DFT results

Crystal, System, Method, Remark, Quadrupole coupling C_Q of ⁶⁷Zn [MHz], Field-gradient asymmetry η
non-crystalline InGaZnO4 formed by cooling at 3 kelvin per picosecond, "Zn atom (bonded to 4 O; 2.04 Å from the defect) at an O vacancy (charge 0; the missing O was bonded to 2 In and 1 Zn; nearest metals In at 1.8 Å, In at 1.9 Å, Zn at 2.0 Å, Ga at 3.0 Å and Zn at 3.4 Å)", r2SCAN, such values missed their lab check; a learned potential made the glass, 27.9, 0.87